Computed values

Within HSE06 hybrid DFT, Al2 As1 Bi3 In2 [Pmm2] is found to have an energy of mixing from Al4AsBi3 and In4AsBi3 in the Pmm2 structure of 7.269 meV/atom.